{"compound": "NaLa₂NbO₆", "space_group": "R3", "method": "r2SCAN meta-GGA", "CBM effective mass [m₀]": 2.63}
{"compound": "SrAs₂Se₂S₂", "space_group": "P1", "method": "r2SCAN meta-GGA", "CBM effective mass [m₀]": 0.35}
{"compound": "Ca₂Li₂SeTeF₂", "space_group": "P4mm", "method": "vdW-DF", "CBM effective mass [m₀]": 0.38}
{"compound": "LiAg₂Ga₃O₆", "space_group": "C2/m", "method": "r2SCAN meta-GGA", "CBM effective mass [m₀]": 0.42}
{"compound": "K₂ThSb₂", "space_group": "P3̄m1", "method": "HSE06 hybrid DFT", "remark": "doubtful", "CBM effective mass [m₀]": 0.56}
{"compound": "Pb₂SO", "space_group": "Pmc2₁", "method": "TASK", "CBM effective mass [m₀]": 0.40}
{"compound": "AsSe₅F", "space_group": "P1", "method": "r²SCAN+D3(BJ)", "remark": "doubtful", "CBM effective mass [m₀]": 0.77}
{"compound": "Rb₂AuI", "space_group": "P4/mmm", "method": "r2SCAN meta-GGA", "CBM effective mass [m₀]": 0.41}
{"compound": "Ca₂Au₂SeTeF₂", "space_group": "P4mm", "method": "GGA-PBEsol", "remark": "doubtful: the gap is so narrow that the bands may be inverted", "CBM effective mass [m₀]": 0.15}
{"compound": "BSiSbN₄", "space_group": "R3", "method": "WC", "CBM effective mass [m₀]": 1.05}
{"compound": "Mg₂Zn₅Se₇", "space_group": "R3m", "method": "GGA-PBEsol", "CBM effective mass [m₀]": 0.12}
{"compound": "Bi3O4Br", "space_group": "P4/mmm", "method": "HSE06 hybrid DFT", "CBM effective mass [m₀]": 0.28}
{"compound": "Cd5ZnS4Se2", "space_group": "Pmm2", "method": "GGA-PBEsol", "CBM effective mass [m₀]": 0.10}
{"compound": "LuSc3O6", "space_group": "R3", "method": "r²SCAN+rVV10", "CBM effective mass [m₀]": 2.03}
{"compound": "LiAgGa₂S₄", "space_group": "I4̄", "method": "GGA-PBEsol", "CBM effective mass [m₀]": 0.22}
{"compound": "CaIn2Se4", "space_group": "I422", "method": "r²SCAN+D3(BJ)-ATM", "remark": "doubtful", "CBM effective mass [m₀]": 0.35}